First-principles data

Crystal & Symmetry & System & Method & Result & measured \\
\hline
Ti3MoSi2 & Fmm2 & -1% uniaxial strain along [010] & r²SCAN & lattice constant a 4.963 Å; lattice constant b 8.348 Å; lattice constant c 8.666 Å; density 5.471 g/cm³; mean distance to the nearest neighbour 2.551 Å; shortest distance from Ti to its first shell of neighbours 2.573 Å & - \\
BaSr2Tl3S3Cl3 & Cm & - & r²SCAN & lattice constant a 7.546 Å; lattice constant b 13.07 Å; lattice constant c 8.263 Å; density 4.828 g/cm³; mean distance to the nearest neighbour 2.989 Å; β of the conventional cell 107.7 ° & - \\
Si5C3Ge2 & I-4m2 & -0.8% biaxial strain in the (001) plane & PBEsol & lattice constant a 3.305 Å; lattice constant c 25.06 Å; density 3.904 g/cm³; mean distance to the nearest neighbour 2.039 Å; shortest distance from C to its first shell of neighbours 1.929 Å; longest distance from C to its first shell of neighbours 1.947 Å & - \\
orthorhombic germanium carbide & Iba2, orthorhombic & - & r²SCAN & lattice constant a 5.683 Å; lattice constant b 5.706 Å; lattice constant c 5.704 Å; density 6.080 g/cm³; mean distance to the nearest neighbour 1.760 Å & - \\
orthorhombic Fr4Au4Se3S & Imm2, orthorhombic & - & r²SCAN & lattice constant a 7.360 Å; lattice constant b 14.12 Å; lattice constant c 8.771 Å; density 7.101 g/cm³; mean distance to the nearest neighbour 2.824 Å; shortest distance from Se to its first shell of neighbours 2.437 Å & - \\
orthorhombic AgAl3 & Cmcm, orthorhombic & - & r²SCAN & lattice constant a 8.011 Å; lattice constant b 8.018 Å; lattice constant c 4.081 Å; density 4.785 g/cm³; mean distance to the nearest neighbour 2.798 Å & - \\
rhombohedral MgPb3S2Se2 & R3m, rhombohedral & - & r²SCAN & lattice constant a 4.151 Å; lattice constant c 41.46 Å; density 6.990 g/cm³; mean distance to the nearest neighbour 2.905 Å & - \\
anatase titania & - & -1.6% biaxial strain parallel to (001) & PBEsol & lattice constant a 3.713 Å; lattice constant c 9.816 Å; density 3.920 g/cm³; mean distance to the nearest neighbour 1.910 Å; shortest distance from O to its first shell of neighbours 1.910 Å; longest distance from O to its first shell of neighbours 2.004 Å & unstrained TiO2 (anatase, I41/amd): a = 3.784, c = 9.514 Å, density = 3.9 g/cm³ (specific gravity) \\